Calculated properties

Crystal  Space group  Functional  net magnetization [Bohr magnetons per atom]
cubic Cr2P  Fm-3m, no. 225  PBEsol+SOC  1.13